Calculated properties

We ran r²SCAN on tetragonal Na2TlSbSe4 (space group I-42m) and found that its softest optical mode frequency at q = 0 (negative if unstable) is 25.90 cm-1, its average ε∞ is 5.471 and its directionally averaged long-wavelength refractive index is 2.339. We ran HSE06 on orthorhombic RaAlInTe4 (space group I222) (uniaxial strain ∥ [100]: +2.4%, transverse dimensions constant) and found that its calculated E_gap is 2.06 eV. We ran r²SCAN on rhombohedral Ga5N3As2 (space group R3m) (at 2.5 GPa) and found that its (V − V0)/V0 is -2.109 %. When B1 PbSe (uniaxial strain ε = -3.6% along [111]) is calculated with r²SCAN, the softest optical mode frequency at q = 0 (negative if unstable) is 22.70 cm-1.